* gas-phase dissociative electron attachment e⁻ + Mo(NtBu)(NMe2)2 → Mo(NtBu)(NMe2) + NMe2⁻: PBE0-D3(BJ)//ωB97X-D3(BJ) (remark: not checked against measurements; a ground state's spin is unsure) thermodynamic threshold (T = 0 K) 2.47 eV
* dissociative electron attachment to gas-phase SiH₃Cl yielding Cl⁻ and SiH₃: ωB97M-V//ωB97X-D3(BJ) (remark: not checked against measurements) thermodynamic threshold (T = 0 K) 1.11 eV
* the gas-phase ion-pair formation e⁻ + GeH3Ph → GeH3⁻ + Ph⁺ + e⁻: r²SCAN-D4//ωB97X-D3(BJ) (remark: not checked against measurements) thermodynamic threshold (T = 0 K) 10.10 eV
* EI fragmentation Ta(OH)₂ + e⁻ → [OH]⁺ + Ta(OH) + 2e⁻ (gas phase): ωB97M-V//ωB97X-D3(BJ) (remark: not checked against measurements; a ground state's spin is unsure) thermodynamic threshold (T = 0 K) 18.84 eV
* the gas-phase dissociative electron attachment e⁻ + CuCl(NH2) → CuCl + NH2⁻: B2GP-PLYP-D3(BJ)//ωB97X-D3(BJ) (remark: not checked against measurements; the double hybrid and the other functionals disagree) thermodynamic threshold (T = 0 K) 0.85 eV
* gas-phase dissociative ionization e⁻ + c-C5HF7 → C5F7 (SMILES FC1=[C]C(F)(F)C(F)(F)C1(F)F) + H⁺ + 2 e⁻, parent molecule: 1,3,3,4,4,5,5-heptafluorocyclopentene: r²SCAN-D4//ωB97X-D3(BJ) thermodynamic threshold (T = 0 K) 18.47 eV
* the gas-phase dissociative ionization e⁻ + ScBr → Sc⁺ + Br + 2 e⁻: r²SCAN-D4//ωB97X-D3(BJ) (remark: not checked against measurements; includes a large, rough spin-orbit shift; a ground state's spin is unsure; an electronic state is unsure) thermodynamic threshold (T = 0 K) 10.51 eV
* dissociative electron attachment to gas-phase CrOCl₄ yielding Cl⁻ and CrOCl₃: r²SCAN-D4//ωB97X-D3(BJ) (remark: not checked against measurements) thermodynamic threshold (T = 0 K) -2.80 eV
* gas-phase dissociative ionization e⁻ + SnCl2(OMe) → SnCl(OMe) + Cl⁺ + 2 e⁻: CCSD(T)//ωB97X-D3(BJ) (remark: not checked against measurements) thermodynamic threshold (T = 0 K) 14.61 eV
* the gas-phase dissociative ionization e⁻ + RuCpMe → RuCp⁺ + CH3 + 2 e⁻: PBE0-D3(BJ)//ωB97X-D3(BJ) (remark: not checked against measurements) thermodynamic threshold (T = 0 K) 8.61 eV
* the gas-phase dissociative electron attachment e⁻ + AuMe(NH3) → AuMe⁻ + NH3: CCSD(T)//ωB97X-D3(BJ) (remark: not checked against measurements) thermodynamic threshold (T = 0 K) 0.64 eV
* gas-phase ion-pair formation e⁻ + ZnCl(Me-amd) → Zn(Me-amd)⁺ + Cl⁻ + e⁻, Me-amd: N,N'-dimethylacetamidinato: PBE0-D3(BJ)//ωB97X-D3(BJ) (remark: not checked against measurements) thermodynamic threshold (T = 0 K) 7.66 eV